DFT results

Formula	Space group	Case	Functional	Result
Pb4S2SeTe	R-3m	(10-10) surface, 5.0 Å film	HSE06	calculated energy band gap 1.46 eV
rhombohedral In4P3Sb	R3m	(11-20) surface plane, thickness t = 10.7 Å	PBEsol	electron affinity χ 4.14 eV
cubic CIn2OY6	Fm-3m	neutral antisite indium on the yttrium sublattice, calculated in a cell of 30 atoms	r²SCAN	electronic density of states near the Fermi level (within about 0.4 eV) 0.414 states/eV per atom
WC-type CMo	-	-	r²SCAN+rVV10	mean atomic volume 10.3 Å^3/atom